Computed values

Within HSE06 on r2SCAN geometries, an O atom (neighbours Ga at 1.91 Å (which has 4 O), Ga at 1.91 Å (3 O), Zn at 2.06 Å (4 O), In at 2.39 Å (6 O); 3.64 Å from the defect) at an O vacancy holding one H (charge 0; as H on metal; the missing O was bonded to 1 In, 1 Ga and 2 Zn; nearest metals Ga at 1.8 Å, Zn at 2.1 Å, In at 2.4 Å, Zn at 2.6 Å and Ga at 2.6 Å) in melt-quenched amorphous InGaZnO4 (quench rate 270 K/ps) (remark: a learned potential made the glass; this form is never the stable one in HSE06) is found to have a site-projected s spin magnetisation (PAW sphere) of 0.004 electrons and a p component of the local spin magnetization in the PAW sphere of 0.046 electrons.